First-principles data

GaN (space group #186), hexagonal wurtzite, shear plane (11-22), shear direction [11-2-3], cell otherwise free to deform | r²SCAN | length of the most stretched Ga–N bond at 17.5% shear strain 1.997 angstrom | length of the most stretched Ga–N bond at 21% shear strain 2.005 angstrom | length of the most stretched Ga–N bond at 23.2% shear strain 2.010 angstrom | length of the most stretched Ga–N bond at 24.5% shear strain 2.011 angstrom | length of the most stretched Ga–N bond at 26.2% shear strain 2.012 angstrom | length of the most stretched Ga–N bond at 28% shear strain 2.008 angstrom